Simulation summary

At the DFT-r2SCAN level, ZnGeSiO5 (No. 160) shows a net spin moment of 0.00 μB per atom.
According to r2SCAN+U, RuCo3Sr4O12 (No. 58) has an atomic volume of 11.8 A^3/atom.
According to r2SCAN+U, TiGeMoO6 (No. 113) has a ρ_calc of 5.53 g/cm³ and an energy above the convex hull of competing phases of 28 meV atom⁻¹.
At the r2SCAN+rVV10 level, the (101) surface plane of Ga2KSbSe2 (No. 115) shows a surface energy σ of 0.47 J/m^2.
According to DFT-r2SCAN, troilite (FeS) (P-62c) has a formation energy from the elements of -0.51 eV/atom. In the lab, it shows a formation enthalpy of -23.9 kcal/mol (α, 298 K).
According to DFT-r2SCAN, PdCoSr (No. 74) has a formation energy from the elements of -0.13 eV/atom.
According to r2SCAN+U+rVV10, Fe2OCl4 (No. 11) has a net spin moment of 0.00 μB per atom.
At the DFT-r2SCAN level, the (11-23) surface plane of Ti3N2 (No. 167) shows a work function of 3.92 eV.
According to r2SCAN+rVV10, Y3RuSb4 (P63/mmc) has an atomic volume of 26.6 A^3/atom.
At the DFT-r2SCAN level, SnSr3O4 (No. 36) shows a ρ_calc of 5.39 g/cm³, an energy above the convex hull of competing phases of 50 meV atom⁻¹ and a cohesive energy of 5.09 eV/atom.
At the r2SCAN+rVV10 level, Cu4Y3ErGe4 (No. 156) (remark: 4f levels left out) shows a calculated E_gap of 0.00 eV.
At the DFT-HSE06 level, CaCO3 (No. 62) shows a calculated E_gap of 6.52 eV.